Compound & Symmetry & Theory & Result \\
\hline
Ca₄Rh₉Ga₅ & R3̄m & r2SCAN meta-GGA & reflectance (450 nm) 58 %; reflectance (550 nm) 65 %; reflectance (633 nm) 62 %; reflectance (650 nm) 62 % \\
Ba2Zn(P3O9)2(O2)5 & C2/c & r2SCAN meta-GGA & electrons per atom (filled shells, Ba 5p) 6.0; band centre from the valence band top (filled shells, Ba 5p) -9.86 eV; electrons per atom (filled shells, Zn 3d) 9.9; band centre from the valence band top (filled shells, Zn 3d) -6.15 eV; electrons per atom (filled shells, P 3p) 1.2; band centre from the valence band top (filled shells, P 3p) -5.65 eV \\
BaRh₂SnSb & P4/nmm & r2SCAN meta-GGA & field gradient Vzz (Ba) 2.63 ×10²¹ V/m²; field gradient's asymmetry (Ba) 0.00; quadrupole coupling size (Ba) 15.0 MHz; highest NQR line (Ba) 7.50 MHz; field gradient Vzz (Sn) -11.0 ×10²¹ V/m²; field gradient's asymmetry (Sn) 0.00 \\
CsAgPdCl₆ & P312 & HSE06 hybrid DFT & calculated band gap 1.73 eV \\
LiPd₇ & Fm3̄m & r2SCAN meta-GGA & volume 14.6 Å³ per atom \\
La3NS3 & Pnma & r2SCAN meta-GGA & mean electron effective mass 0.64 electron masses \\
C₆H₁₂ClCuNO₅ & Cc & r2SCAN+rVV10 & shear modulus 10.5 GPa; Young's modulus 27.7 GPa; Poisson ratio 0.32; density 2.09 g/cm³; hydrostatic bulk modulus 25.1 GPa; universal anisotropy index 2.6 \\
LiMgInO₃ & Imm2 & r2SCAN meta-GGA & mean electron effective mass 0.34 electron masses \\